First-principles data

| crystal | symmetry | system | theory | remark | result |
|---|---|---|---|---|---|
| IrCo3Si4 | R3 | -1% biaxial strain in the (0001) plane | MACE-MPA-0 (machine-learned potential) | without LO-TO splitting | highest-frequency Γ mode without LO–TO splitting 419 cm-1 |
| Cs5RbI6 | P-3m1 | - | SevenNet-0 (machine-learned potential) | - | bulk elastic modulus 10 GPa |
| MnSe | R-3m, no. 166 | - | PBE | - | highest spin magnetic moment among all atomic sites 4.164 μB |
| Ga3AlN3As | R3m, no. 160 | - | PBEsol | - | V/N 13 Å³/atom |